[GGA-PBEsol] SrSc2TiO6 in No. 31, neutral H in an interstitial position, 40 atoms per supercell: M_tot per cell = 1 μ_B, maximum local spin moment = 0.481 μ_B